Compound; Space group; System; observed; Functional; Result
Fe2ThGeSi; I4mm; -; -; r²SCAN; atomic volume 17.0 Å³ per atom
TiK2Rb2SiF12; R-3m; -; -; r²SCAN; magnetic moment per atom 0.00 μB/atom
HfNbMn2; I4/mmm; -; -; r²SCAN; computed band gap 0.00 eV
AgF2; I2_12_12_1; -; -; r²SCAN; "maximum altermagnetic spin splitting 0.25 eV; mean altermagnetic spin-splitting energy ⟨ΔE⟩ 0.078 eV; energy gain of the most stable altermagnetic configuration over the lowest non-altermagnetic one 4.2 meV per magnetic atom"
ZrAsF; Pc; -; -; r2SCAN+rVV10; magnetic moment per atom 0.00 μB/atom
Fe2PbO4; P2_1; -; -; HSE; magnetic moment per atom 0.00 μB/atom
Y2LaH6; I4/mmm; -; -; r²SCAN; "shear modulus 50 GPa; Young's modulus (Y) 124 GPa"
NpBN; Cmcm; without spin polarization; -; r²SCAN; bulk modulus 230 GPa
Ru2AuYO6; Cm; -; -; r²SCAN; absolute spin polarisation at the Fermi level 34 %
SnSF2; I-4m2; -; -; r2SCAN+rVV10; computed band gap 0.49 eV
zincblende BeSe; -; -; band gap = 4.0 eV; r²SCAN; computed band gap 3.12 eV
Ge3N4; I-43d; -; -; r²SCAN; computed Eg^dir 2.44 eV
BiBa2SbO6; Fm-3m; -; -; r²SCAN; "ρ_calc 7.38 g cm⁻³; decomposition energy (negative if stable) 7 meV/atom; cohesive energy of the solid 4.82 eV atom⁻¹"
Co3TiS5; P-3m1; no spin; -; r2SCAN+rVV10; "ρ_calc 4.76 g cm⁻³; cohesive energy of the solid 4.73 eV atom⁻¹; DOS at the Fermi level 0.476 per eV per atom"
Rh5Ni2LaB2; Cmmm; (010) face; -; GGA-PBEsol; surface formation energy 2.09 J m⁻²
SnCo2NiO6; C2/m; -; -; r2SCAN+U+rVV10; computed band gap 0.00 eV